DFT results

r²SCAN predicts that orthorhombic Fe2Pd2Pt in Immm has a field gradient's asymmetry (Pd) of 0.13.

r²SCAN gives monoclinic CoRh6Pt in C2/m a field gradient Vzz (Co) of 3.17 ×10²¹ V/m², a field gradient's asymmetry (Co) of 0.13, a quadrupole coupling size (Co) of 32.2 MHz, a highest NQR line (Co) of 6.89 MHz, a field gradient Vzz (Pt) of -1.76 ×10²¹ V/m² and a field gradient's asymmetry (Pt) of 0.39.

r2SCAN+rVV10 gives monoclinic KTlOsCl6 in C2 an electron mass (along c) of 3.2 m_e and an electron mass (along b) of 30 m_e.

r2SCAN+rVV10 with HSE06 band edges predicts that Im-3m Ta(100) on Fm-3m PbS(100) (remark: this method failed a lab check: a barrier's change between two metals on one substrate) has an electron barrier of -0.01 eV.

r2SCAN+rVV10 predicts that the 193Ir Mössbauer spectrum of K2AgIrBr6 in R-3 has a quadrupole splitting (Ir) of -0.34 mm/s, a field gradient Vzz (Ir) of -2.19 ×10²¹ V/m² and a field gradient's asymmetry (Ir) of 0.00.

r²SCAN gives orthorhombic YSc2Pt2In3 in Amm2 a field gradient Vzz (Pt) of 26.5 ×10²¹ V/m² and a field gradient's asymmetry (Pt) of 0.12.

DD-RSH-CAM gives C_{As} in monoclinic ordered TiRhSb0.5As0.5 in Pm (1a site at (0.25, 0, 0.24)) a transition level above valence band (0/-1) of 0.17 eV.

r2SCAN + SOC predicts that tetragonal Fe3AuAl4 in P4/mmm has an orbital moments (spins along c, Au) of -0.009 μB.

HSE predicts that hexagonal Ba3InRh2O9 in P63/mmc has a calculated least direct gap of 0.97 eV.

r²SCAN predicts that BaPt4Sn4 in P42/n has a field gradient Vzz (Pt) of -21.6 ×10²¹ V/m² and a field gradient's asymmetry (Pt) of 0.69.

r2SCAN + SOC predicts that p-type conduction in hexagonal SrGa12O19 in P63/mmc has a Seebeck coefficient at 900 K (doping 1e+18 per cm³) of 777 μV/K, a Seebeck coefficient at 900 K (doping 1e+19 per cm³) of 579 μV/K, a Seebeck coefficient at 900 K (doping 1e+20 per cm³) of 381 μV/K and a Seebeck coefficient at 900 K (doping 1e+21 per cm³) of 189 μV/K.

r2SCAN + SOC predicts that Fe2Pd3Pt in Cmcm has an orbital moments (spins along c, Pt) of 0.093 μB and an orbital moments (spins along b, Pt) of 0.100 μB.

r²SCAN predicts that monoclinic Y2Pt2Si in C2/c has a field gradient Vzz (Pt) of 30.3 ×10²¹ V/m² and a field gradient's asymmetry (Pt) of 0.35.

r²SCAN predicts that cubic Y3Sb5O12 in I-43m has a hole Frohlich coupling of 7.51.

r²SCAN predicts that RbBaFeH6 in F-43m has a magnetisation of 0.090 T.

r²SCAN gives SrIrN in P42/mmc a daylight through a 10 nm film of 51 %.

r2SCAN + SOC gives orthorhombic LuCoSn in Pnma a magnetic anisotropy constant of 0.050 MJ/m³ and a magnetic anisotropy energy of 0.018 meV per magnetic atom.

PBE0 predicts that V_{O}–V_{O} in α-quartz GeO2 has a transition level above valence band (0/-1) of 5.66 eV and a transition level above valence band (-1/-2) of 5.86 eV.

HSE06 + SOC predicts that the GaAsSb (Sb fraction 0.9375)–AlPSb (Sb fraction 0.75) heterointerface (substrate: GaSb(001)) (remark: the electron barrier from the first layer into the second and hole barrier from the first layer into the second missed their lab checks) has an electron barrier from the first layer into the second of 0.251 eV.

r2SCAN + SOC gives tetragonal Ta3Mn4Al in P4/mmm a magnetic anisotropy constant of -4.70 MJ/m³ and a magnetic anisotropy energy of -1.7 meV per magnetic atom.

r²SCAN predicts that the amorphous Sc0.8Al0.2O1.5/4H-SiC interface (remark: a learned potential made the glass) has an insulator density of 3.555 g/cm³ and an insulator's optical permittivity of 3.908.

r²SCAN predicts that monoclinic AgGeSiP3 in Cm has a rms displacement at 298 K (Ag, a) of 0.106 Å, a rms displacement at 298 K (Ag, b) of 0.138 Å, a rms displacement at 298 K (Ag, c) of 0.107 Å, a rms displacement at 298 K (Ge, a) of 0.083 Å, a rms displacement at 298 K (Ge, b) of 0.086 Å and a rms displacement at 298 K (Ge, c) of 0.086 Å.

r2SCAN + SOC gives triclinic RbSb2Se4 in P-1 (remark: The undoped crystal's own electrons and holes change the coefficient by 10 μV/K or more up to 10¹⁸ per cm³ at 900 K, and the second set's often at heavier doping and lower temperature too. Those values hang on the gap, and on giving electrons and holes the same relaxation time. r2SCAN usually makes a gap too narrow. HSE06 gives these bands a gap of 1.56 eV) a undoped Seebeck coefficient (third, 600 K) of -19 μV/K and a undoped Seebeck coefficient (third, 900 K) of -17 μV/K.

r2SCAN+rVV10 predicts that monoclinic Sr3Hg2Sb4 in C2/m has a field gradient Vzz (Hg) of 19.8 ×10²¹ V/m², a field gradient's asymmetry (Hg) of 0.30, a quadrupole coupling size (Hg) of 185 MHz and a highest NQR line (Hg) of 93.9 MHz.

HSE gives Ta_{Ti} in anatase (TiO2) (remark: further charges may be stable) a transition level above valence band (+1/0) of 3.67 eV.

r²SCAN predicts that LiLa2OsO6 in P21/c has a field gradient's asymmetry (Li) of 0.46.

r2SCAN+rVV10 predicts that monoclinic Mg2HgSe3 in Cc has a rms displacement at 298 K (Se, a) of 0.127 Å, a rms displacement at 298 K (Se, b) of 0.126 Å and a rms displacement at 298 K (Se, c) of 0.128 Å.

r2SCAN+rVV10 gives a Rh(111)/AlPO4(10−12) stack a spacing of 2.04 Å.

r2SCAN + SOC predicts that monoclinic MnSc2Se4 in C2/m has an orbital moments (spins along b, Mn) of 0.014 μB and an orbital moments (spins along [−0.05 0 1], Mn) of 0.014 μB.

r²SCAN gives CdZn2S3 in Cc a rms displacement at 298 K (S, a) of 0.097 Å, a rms displacement at 298 K (S, b) of 0.096 Å and a rms displacement at 298 K (S, c) of 0.098 Å.

HSE gives Ag_{i} in amorphous Hf33.33O66.67 (remark: this method failed its lab check; a learned potential made the glass; the carrier often lies away from the defect) a standard deviation over sites of the transition level above valence band (+3/+2) of 0.51 eV and a standard deviation over sites of the transition level above valence band (+3/+1) of 0.23 eV.

r²SCAN predicts that hexagonal Ti5Ga3Al in P63/mcm has a Curie Weiss temperature of 63 K.